Computed values

According to HSE, an O-on-S substitution (OS) (site 2 of 3) in S$_{4}$SiSr$_{2}$ (space group P2$_{1}$/m) (on 1 of 16 sublattice sites) has a lattice constant a of 6.591 angstrom, a lattice parameter b of 6.680 angstrom, a cell parameter along the c axis of 8.249 angstrom, a d$_{avg}$ (doped site to nearest atom) of 1.586 angstrom and a ΔV$_{atom}$/V$_{atom}$ of -0.124 %.
According to HSE, ordered Mg$_{0.2}$Hg$_{0.8}$Se$_{0.2}$Te$_{0.8}$(100) (space group Imm2) (film 6.8 angstroms in thickness) has an electron affinity (EA) of 3.87 eV.
At the r²SCAN level, AgCu$_{9}$(101) (space group P4/mmm) (film 10.2 angstroms in thickness) shows a WF of 4.44 eV.
At the HSE12s level, a neutral Rh vacancy (VRh) (4-fold site) in GaRh$_{5}$S$_{8}$ (space group I$\bar{4}$m2) (28-atom simulation cell) (remark: doubtful: the run may have ended in a false, metastable or unconverged electronic or spin state) shows a D(E) averaged from about 0.4 eV below to about 0.4 eV above E$_{F}$ of 0.221 states/eV per atom.
At the MS0 level, a S-on-N substitution (SN) (next to 1 Cr, 1 Ti and 4 W) in Cr$_{2}$N$_{2}$TiW (space group P4mm) (on 1 of 8 sublattice sites) (remark: doubtful: it includes the strain energy of another functional's geometry) shows a substitution energy of 3.65 eV.
At the HSE level, ordered K$_{1.5}$Na$_{0.5}$CuAs (space group Pm) shows a calculated widest gap in the density of states around E$_{F}$ of 1.511 eV and a calculated gap between the highest occupied and lowest unoccupied levels of 1.511 eV.
According to GGA-PBEsol, RhTi$_{3}$Zn$_{2}$ (space group P4mm) has a D(E) averaged from about 0.4 eV below to about 0.4 eV above E$_{F}$ of 0.770 states/eV per atom.
At the r²SCAN level, CoGa$_{3}$Ge$_{2}$Sc$_{3}$ (space group P31m) shows a D(E) averaged from about 0.4 eV below to about 0.4 eV above E$_{F}$ of 0.336 states/eV per atom.
At the r²SCAN level, Cs3RbBr4F4 (space group Amm2) shows a calculated band gap of 2.79 eV.
According to r²SCAN, a sheet of Cu2MoCl6 (space group R3) (1 layer) has a D(E) averaged from about 0.2 eV below to about 0.2 eV above E$_{F}$ of 0.574 states/eV per atom, a near-E$_{F}$ spin polarization of 99.99 % and a largest atomic spin magnetic moment of 1.817 μB.
At the DD-RSH-CAM level, a neutral O vacancy (VO) (site 3 of 8) in ordered Mg$_{0.625}$Zn$_{0.375}$O (space group Pm) (32-atom simulation cell) shows a calculated widest gap in the density of states around E$_{F}$ of 3.987 eV and a calculated gap between the highest occupied and lowest unoccupied levels of 3.987 eV.
At the MACE-MPA-0 (machine-learned potential) level, a Ge-on-Al substitution (GeAl) in Al$_{4}$Ga$_{3}$Sr (space group P4/mmm) (on 1 of 16 sublattice sites) shows a substitution energy of 0.30 eV.